[r²SCAN] wurtzite AlN [P63mc], As migration by the vacancy mechanism, path: the lowest for long-range travel within one plane, on N's site, paired with a vacancy of N, charge +1 (remark: a rival form or path lies close; not checked against measurements): minimum eigenvalue of ΔPij = Pij(saddle) − ⟨Pij(ground state)⟩, averaged over orientations, P being the elastic dipole tensor (positive for expansion) = -2.1 eV, middle eigenvalue of ΔP = P_saddle − ⟨P_ground state⟩, with ⟨ ⟩ the average over orientations (positive for lattice expansion) = 1.7 eV, ΔP_max, largest principal elastic dipole of the transition state after subtracting the orientation-averaged ground-state dipole (positive for dilatation of the crystal) = 18.9 eV
[r²SCAN] 4H-silicon carbide, Cu interstitial migration, path: the lowest for long-range travel, charge +1 (remark: a rival form or path lies close; not checked against measurements): minimum eigenvalue of ΔPij = Pij(saddle) − ⟨Pij(ground state)⟩, averaged over orientations, P being the elastic dipole tensor (positive for expansion) = -2.9 eV, middle eigenvalue of ΔP = P_saddle − ⟨P_ground state⟩, with ⟨ ⟩ the average over orientations (positive for lattice expansion) = 4.9 eV, ΔP_max, largest principal elastic dipole of the transition state after subtracting the orientation-averaged ground-state dipole (positive for dilatation of the crystal) = 6.2 eV
[r²SCAN] diamond cubic silicon [Fd-3m], Na interstitial migration, path: the lowest for long-range travel, charge +1 (remark: this method missed its lab check): minimum eigenvalue of ΔPij = Pij(saddle) − ⟨Pij(ground state)⟩, averaged over orientations, P being the elastic dipole tensor (positive for expansion) = -5.3 eV, middle eigenvalue of ΔP = P_saddle − ⟨P_ground state⟩, with ⟨ ⟩ the average over orientations (positive for lattice expansion) = 5.8 eV, ΔP_max, largest principal elastic dipole of the transition state after subtracting the orientation-averaged ground-state dipole (positive for dilatation of the crystal) = 5.8 eV
[HSE06] CuAu-I ordered In0.5Ga0.5As, Mn interstitial migration, an ordered alloy, path: the lowest for long-range travel within one plane, charge +2 (remark: not checked against measurements): minimum eigenvalue of ΔPij = Pij(saddle) − ⟨Pij(ground state)⟩, averaged over orientations, P being the elastic dipole tensor (positive for expansion) = -0.3 eV, middle eigenvalue of ΔP = P_saddle − ⟨P_ground state⟩, with ⟨ ⟩ the average over orientations (positive for lattice expansion) = 1.2 eV, ΔP_max, largest principal elastic dipole of the transition state after subtracting the orientation-averaged ground-state dipole (positive for dilatation of the crystal) = 2.8 eV
[r²SCAN] Rh [Fm-3m], Zr migration by the vacancy mechanism, path: the lowest for long-range travel, on Rh's site, paired with a vacancy of Rh (remark: the same calculation in PBEsol missed its lab check): minimum eigenvalue of ΔPij = Pij(saddle) − ⟨Pij(ground state)⟩, averaged over orientations, P being the elastic dipole tensor (positive for expansion) = -2.6 eV, middle eigenvalue of ΔP = P_saddle − ⟨P_ground state⟩, with ⟨ ⟩ the average over orientations (positive for lattice expansion) = 4.3 eV, ΔP_max, largest principal elastic dipole of the transition state after subtracting the orientation-averaged ground-state dipole (positive for dilatation of the crystal) = 14.5 eV
[r²SCAN] CaF2-type cobalt disilicide, vacancy-mediated Ru diffusion on the Co sublattice, path: the lowest for long-range travel (remark: a rival form or path lies close; not checked against measurements): minimum eigenvalue of ΔPij = Pij(saddle) − ⟨Pij(ground state)⟩, averaged over orientations, P being the elastic dipole tensor (positive for expansion) = -1.6 eV, middle eigenvalue of ΔP = P_saddle − ⟨P_ground state⟩, with ⟨ ⟩ the average over orientations (positive for lattice expansion) = 9.4 eV, ΔP_max, largest principal elastic dipole of the transition state after subtracting the orientation-averaged ground-state dipole (positive for dilatation of the crystal) = 12.9 eV
[r²SCAN] c-boron nitride, C interstitial migration, path: the lowest for long-range travel, charge +2 (remark: not checked against measurements): minimum eigenvalue of ΔPij = Pij(saddle) − ⟨Pij(ground state)⟩, averaged over orientations, P being the elastic dipole tensor (positive for expansion) = -11.4 eV, middle eigenvalue of ΔP = P_saddle − ⟨P_ground state⟩, with ⟨ ⟩ the average over orientations (positive for lattice expansion) = -4.0 eV, ΔP_max, largest principal elastic dipole of the transition state after subtracting the orientation-averaged ground-state dipole (positive for dilatation of the crystal) = 18.9 eV
[HSE06] rutile tin dioxide [P42/mnm], Ga interstitial migration, path: the lowest for long-range travel along one line, charge +3 (remark: not checked against measurements): minimum eigenvalue of ΔPij = Pij(saddle) − ⟨Pij(ground state)⟩, averaged over orientations, P being the elastic dipole tensor (positive for expansion) = 2.6 eV, middle eigenvalue of ΔP = P_saddle − ⟨P_ground state⟩, with ⟨ ⟩ the average over orientations (positive for lattice expansion) = 2.6 eV, ΔP_max, largest principal elastic dipole of the transition state after subtracting the orientation-averaged ground-state dipole (positive for dilatation of the crystal) = 4.2 eV
[PBEsol] Si2N2O [Cmc21], P migration by the interstitial mechanism, path: the lowest for long-range travel along one line, charge -1 (remark: not checked against measurements): minimum eigenvalue of ΔPij = Pij(saddle) − ⟨Pij(ground state)⟩, averaged over orientations, P being the elastic dipole tensor (positive for expansion) = -6.3 eV, middle eigenvalue of ΔP = P_saddle − ⟨P_ground state⟩, with ⟨ ⟩ the average over orientations (positive for lattice expansion) = -4.5 eV, ΔP_max, largest principal elastic dipole of the transition state after subtracting the orientation-averaged ground-state dipole (positive for dilatation of the crystal) = 1.2 eV
[r²SCAN] zinc-blende gallium arsenide [F-43m], vacancy-mediated B diffusion on the Ga sublattice, path: the lowest for long-range travel, charge -3 (remark: this method missed its lab check): minimum eigenvalue of ΔPij = Pij(saddle) − ⟨Pij(ground state)⟩, averaged over orientations, P being the elastic dipole tensor (positive for expansion) = 2.1 eV, middle eigenvalue of ΔP = P_saddle − ⟨P_ground state⟩, with ⟨ ⟩ the average over orientations (positive for lattice expansion) = 4.1 eV, ΔP_max, largest principal elastic dipole of the transition state after subtracting the orientation-averaged ground-state dipole (positive for dilatation of the crystal) = 11.1 eV
[RPBE] C54 titanium disilicide [Fddd], vacancy-mediated Pt diffusion on the Ti sublattice, path: the lowest for long-range travel along one line (remark: a rival form or path lies close; not checked against measurements): minimum eigenvalue of ΔPij = Pij(saddle) − ⟨Pij(ground state)⟩, averaged over orientations, P being the elastic dipole tensor (positive for expansion) = 0.5 eV, middle eigenvalue of ΔP = P_saddle − ⟨P_ground state⟩, with ⟨ ⟩ the average over orientations (positive for lattice expansion) = 7.6 eV, ΔP_max, largest principal elastic dipole of the transition state after subtracting the orientation-averaged ground-state dipole (positive for dilatation of the crystal) = 16.9 eV
[r²SCAN] HfZrO4 [Pc], Si migration by the interstitial mechanism, an ordered alloy, path: the lowest for long-range travel along one line, charge +4 (remark: a rival form or path lies close; not checked against measurements): minimum eigenvalue of ΔPij = Pij(saddle) − ⟨Pij(ground state)⟩, averaged over orientations, P being the elastic dipole tensor (positive for expansion) = -14.6 eV, middle eigenvalue of ΔP = P_saddle − ⟨P_ground state⟩, with ⟨ ⟩ the average over orientations (positive for lattice expansion) = -6.9 eV, ΔP_max, largest principal elastic dipole of the transition state after subtracting the orientation-averaged ground-state dipole (positive for dilatation of the crystal) = 9.1 eV
[PBEsol] beta-silicon nitride [P63/m], As interstitial migration, path: the lowest for long-range travel along one line, charge -1 (remark: not checked against measurements): minimum eigenvalue of ΔPij = Pij(saddle) − ⟨Pij(ground state)⟩, averaged over orientations, P being the elastic dipole tensor (positive for expansion) = -11.6 eV, middle eigenvalue of ΔP = P_saddle − ⟨P_ground state⟩, with ⟨ ⟩ the average over orientations (positive for lattice expansion) = 1.0 eV, ΔP_max, largest principal elastic dipole of the transition state after subtracting the orientation-averaged ground-state dipole (positive for dilatation of the crystal) = 3.9 eV
[HSE06] wurtzite zinc oxide, vacancy-mediated Mg diffusion on the Zn sublattice, path: the lowest for long-range travel within one plane, charge -2 (remark: a rival form or path lies close; not checked against measurements): minimum eigenvalue of ΔPij = Pij(saddle) − ⟨Pij(ground state)⟩, averaged over orientations, P being the elastic dipole tensor (positive for expansion) = -4.4 eV, middle eigenvalue of ΔP = P_saddle − ⟨P_ground state⟩, with ⟨ ⟩ the average over orientations (positive for lattice expansion) = 1.4 eV, ΔP_max, largest principal elastic dipole of the transition state after subtracting the orientation-averaged ground-state dipole (positive for dilatation of the crystal) = 3.1 eV
[PBEsol] α-Al2O3 [R-3c], Sc migration by the vacancy mechanism, path: the lowest for long-range travel, on Al's site, paired with a vacancy of Al, charge -3 (remark: a rival form or path lies close; not checked against measurements): minimum eigenvalue of ΔPij = Pij(saddle) − ⟨Pij(ground state)⟩, averaged over orientations, P being the elastic dipole tensor (positive for expansion) = -0.7 eV, middle eigenvalue of ΔP = P_saddle − ⟨P_ground state⟩, with ⟨ ⟩ the average over orientations (positive for lattice expansion) = 8.0 eV, ΔP_max, largest principal elastic dipole of the transition state after subtracting the orientation-averaged ground-state dipole (positive for dilatation of the crystal) = 14.3 eV
[HSE06] bixbyite scandium oxide, Na interstitial migration, path: the lowest for long-range travel, charge +1 (remark: not checked against measurements): minimum eigenvalue of ΔPij = Pij(saddle) − ⟨Pij(ground state)⟩, averaged over orientations, P being the elastic dipole tensor (positive for expansion) = -2.2 eV, middle eigenvalue of ΔP = P_saddle − ⟨P_ground state⟩, with ⟨ ⟩ the average over orientations (positive for lattice expansion) = 7.6 eV, ΔP_max, largest principal elastic dipole of the transition state after subtracting the orientation-averaged ground-state dipole (positive for dilatation of the crystal) = 12.4 eV
[HSE06] 3C-gallium phosphide, As interstitial migration, path: the lowest for long-range travel, charge -1 (remark: a rival form or path lies close; not checked against measurements): minimum eigenvalue of ΔPij = Pij(saddle) − ⟨Pij(ground state)⟩, averaged over orientations, P being the elastic dipole tensor (positive for expansion) = -9.5 eV, middle eigenvalue of ΔP = P_saddle − ⟨P_ground state⟩, with ⟨ ⟩ the average over orientations (positive for lattice expansion) = 4.1 eV, ΔP_max, largest principal elastic dipole of the transition state after subtracting the orientation-averaged ground-state dipole (positive for dilatation of the crystal) = 4.6 eV
[HSE06] cubic boron arsenide [F-43m], P interstitial migration, path: the lowest for long-range travel, charge -1 (remark: not checked against measurements): minimum eigenvalue of ΔPij = Pij(saddle) − ⟨Pij(ground state)⟩, averaged over orientations, P being the elastic dipole tensor (positive for expansion) = -11.9 eV, middle eigenvalue of ΔP = P_saddle − ⟨P_ground state⟩, with ⟨ ⟩ the average over orientations (positive for lattice expansion) = 0.8 eV, ΔP_max, largest principal elastic dipole of the transition state after subtracting the orientation-averaged ground-state dipole (positive for dilatation of the crystal) = 15.4 eV
[HSE06] α-gallium nitride, vacancy-mediated O diffusion on the N sublattice, path: the lowest for long-range travel within one plane, charge +2 (remark: the pair may not be bound; a rival form or path lies close; not checked against measurements): minimum eigenvalue of ΔPij = Pij(saddle) − ⟨Pij(ground state)⟩, averaged over orientations, P being the elastic dipole tensor (positive for expansion) = -0.5 eV, middle eigenvalue of ΔP = P_saddle − ⟨P_ground state⟩, with ⟨ ⟩ the average over orientations (positive for lattice expansion) = 7.5 eV, ΔP_max, largest principal elastic dipole of the transition state after subtracting the orientation-averaged ground-state dipole (positive for dilatation of the crystal) = 18.3 eV
[PBEsol] anatase titanium dioxide [I41/amd], Cu interstitial migration, path: the lowest for long-range travel, charge +2 (remark: the supercell may bias an open shell's anisotropy; not checked against measurements): minimum eigenvalue of ΔPij = Pij(saddle) − ⟨Pij(ground state)⟩, averaged over orientations, P being the elastic dipole tensor (positive for expansion) = -5.0 eV, middle eigenvalue of ΔP = P_saddle − ⟨P_ground state⟩, with ⟨ ⟩ the average over orientations (positive for lattice expansion) = 1.0 eV, ΔP_max, largest principal elastic dipole of the transition state after subtracting the orientation-averaged ground-state dipole (positive for dilatation of the crystal) = 6.5 eV
[r²SCAN] fcc gold, N interstitial migration, path: the lowest for long-range travel (remark: the same calculation in PBEsol missed its lab check): minimum eigenvalue of ΔPij = Pij(saddle) − ⟨Pij(ground state)⟩, averaged over orientations, P being the elastic dipole tensor (positive for expansion) = -2.4 eV, middle eigenvalue of ΔP = P_saddle − ⟨P_ground state⟩, with ⟨ ⟩ the average over orientations (positive for lattice expansion) = 0.9 eV, ΔP_max, largest principal elastic dipole of the transition state after subtracting the orientation-averaged ground-state dipole (positive for dilatation of the crystal) = 0.9 eV
[r²SCAN] cubic diamond (carbon), Co interstitial migration, path: the lowest for long-range travel, charge +1 (remark: a rival form or path lies close; this method missed its lab check): minimum eigenvalue of ΔPij = Pij(saddle) − ⟨Pij(ground state)⟩, averaged over orientations, P being the elastic dipole tensor (positive for expansion) = -17.1 eV, middle eigenvalue of ΔP = P_saddle − ⟨P_ground state⟩, with ⟨ ⟩ the average over orientations (positive for lattice expansion) = 12.8 eV, ΔP_max, largest principal elastic dipole of the transition state after subtracting the orientation-averaged ground-state dipole (positive for dilatation of the crystal) = 14.2 eV
[HSE06] baddeleyite-type hafnium oxide, Na interstitial migration, path: the lowest for long-range travel within one plane, charge +1 (remark: a rival form or path lies close; not checked against measurements): minimum eigenvalue of ΔPij = Pij(saddle) − ⟨Pij(ground state)⟩, averaged over orientations, P being the elastic dipole tensor (positive for expansion) = -5.2 eV, middle eigenvalue of ΔP = P_saddle − ⟨P_ground state⟩, with ⟨ ⟩ the average over orientations (positive for lattice expansion) = 7.9 eV, ΔP_max, largest principal elastic dipole of the transition state after subtracting the orientation-averaged ground-state dipole (positive for dilatation of the crystal) = 13.6 eV
[r²SCAN] β-gallium oxide, vacancy-mediated N diffusion on the O sublattice, path: the lowest for long-range travel along one line, charge +1 (remark: a rival form or path lies close; not checked against measurements): minimum eigenvalue of ΔPij = Pij(saddle) − ⟨Pij(ground state)⟩, averaged over orientations, P being the elastic dipole tensor (positive for expansion) = -4.8 eV, middle eigenvalue of ΔP = P_saddle − ⟨P_ground state⟩, with ⟨ ⟩ the average over orientations (positive for lattice expansion) = -0.6 eV, ΔP_max, largest principal elastic dipole of the transition state after subtracting the orientation-averaged ground-state dipole (positive for dilatation of the crystal) = 3.2 eV
[HSE06] cubic Y2O3 [Ia-3], Si migration by the vacancy mechanism, path: the lowest for long-range travel, on Y's site, paired with a vacancy of Y, charge -2 (remark: a rival form or path lies close; not checked against measurements): minimum eigenvalue of ΔPij = Pij(saddle) − ⟨Pij(ground state)⟩, averaged over orientations, P being the elastic dipole tensor (positive for expansion) = -19.9 eV, middle eigenvalue of ΔP = P_saddle − ⟨P_ground state⟩, with ⟨ ⟩ the average over orientations (positive for lattice expansion) = 0.3 eV, ΔP_max, largest principal elastic dipole of the transition state after subtracting the orientation-averaged ground-state dipole (positive for dilatation of the crystal) = 2.1 eV
[r²SCAN] argutite (germanium dioxide), vacancy-mediated F diffusion on the O sublattice, path: the lowest for long-range travel, charge +1 (remark: a rival form or path lies close; a loosely converged saddle; not checked against measurements): minimum eigenvalue of ΔPij = Pij(saddle) − ⟨Pij(ground state)⟩, averaged over orientations, P being the elastic dipole tensor (positive for expansion) = 12.4 eV, middle eigenvalue of ΔP = P_saddle − ⟨P_ground state⟩, with ⟨ ⟩ the average over orientations (positive for lattice expansion) = 14.8 eV, ΔP_max, largest principal elastic dipole of the transition state after subtracting the orientation-averaged ground-state dipole (positive for dilatation of the crystal) = 35.4 eV
[HSE06] diamond-cubic Ge [Fd-3m], Al migration by the interstitial mechanism, path: the lowest for long-range travel, charge +1 (remark: the same calculation in r2SCAN missed its lab check): minimum eigenvalue of ΔPij = Pij(saddle) − ⟨Pij(ground state)⟩, averaged over orientations, P being the elastic dipole tensor (positive for expansion) = -3.5 eV, middle eigenvalue of ΔP = P_saddle − ⟨P_ground state⟩, with ⟨ ⟩ the average over orientations (positive for lattice expansion) = 4.3 eV, ΔP_max, largest principal elastic dipole of the transition state after subtracting the orientation-averaged ground-state dipole (positive for dilatation of the crystal) = 4.3 eV
[RPBE] copper (Cu) [Fm-3m], vacancy-mediated Ta diffusion on the Cu sublattice, path: the lowest for long-range travel (remark: a rival form or path lies close; the same calculation in PBEsol missed its lab check): minimum eigenvalue of ΔPij = Pij(saddle) − ⟨Pij(ground state)⟩, averaged over orientations, P being the elastic dipole tensor (positive for expansion) = -5.6 eV, middle eigenvalue of ΔP = P_saddle − ⟨P_ground state⟩, with ⟨ ⟩ the average over orientations (positive for lattice expansion) = 0.0 eV, ΔP_max, largest principal elastic dipole of the transition state after subtracting the orientation-averaged ground-state dipole (positive for dilatation of the crystal) = 4.3 eV
[PBEsol] IGZO (InGaZnO4) [P2/m], H interstitial migration, with its cations ordered, path: the lowest for long-range travel along one line, charge +1 (remark: a rival form or path lies close; not checked against measurements): minimum eigenvalue of ΔPij = Pij(saddle) − ⟨Pij(ground state)⟩, averaged over orientations, P being the elastic dipole tensor (positive for expansion) = -5.1 eV, middle eigenvalue of ΔP = P_saddle − ⟨P_ground state⟩, with ⟨ ⟩ the average over orientations (positive for lattice expansion) = -1.4 eV, ΔP_max, largest principal elastic dipole of the transition state after subtracting the orientation-averaged ground-state dipole (positive for dilatation of the crystal) = 4.4 eV
[HSE06] baddeleyite (zirconia), N interstitial migration, path: the lowest for long-range travel within one plane, charge +3 (remark: not checked against measurements): minimum eigenvalue of ΔPij = Pij(saddle) − ⟨Pij(ground state)⟩, averaged over orientations, P being the elastic dipole tensor (positive for expansion) = 0.3 eV, middle eigenvalue of ΔP = P_saddle − ⟨P_ground state⟩, with ⟨ ⟩ the average over orientations (positive for lattice expansion) = 5.4 eV, ΔP_max, largest principal elastic dipole of the transition state after subtracting the orientation-averaged ground-state dipole (positive for dilatation of the crystal) = 14.4 eV
[HSE06] cubic indium oxide, Pt interstitial migration, path: the lowest for long-range travel, charge +2 (remark: depends on the cell's size; not checked against measurements): minimum eigenvalue of ΔPij = Pij(saddle) − ⟨Pij(ground state)⟩, averaged over orientations, P being the elastic dipole tensor (positive for expansion) = -0.5 eV, middle eigenvalue of ΔP = P_saddle − ⟨P_ground state⟩, with ⟨ ⟩ the average over orientations (positive for lattice expansion) = 12.2 eV, ΔP_max, largest principal elastic dipole of the transition state after subtracting the orientation-averaged ground-state dipole (positive for dilatation of the crystal) = 15.4 eV
[RPBE] body-centered cubic molybdenum, vacancy-mediated Al diffusion on the Mo sublattice, path: the lowest for long-range travel (remark: a rival form or path lies close; the same calculation in PBEsol missed its lab check): minimum eigenvalue of ΔPij = Pij(saddle) − ⟨Pij(ground state)⟩, averaged over orientations, P being the elastic dipole tensor (positive for expansion) = -4.1 eV, middle eigenvalue of ΔP = P_saddle − ⟨P_ground state⟩, with ⟨ ⟩ the average over orientations (positive for lattice expansion) = 0.8 eV, ΔP_max, largest principal elastic dipole of the transition state after subtracting the orientation-averaged ground-state dipole (positive for dilatation of the crystal) = 2.7 eV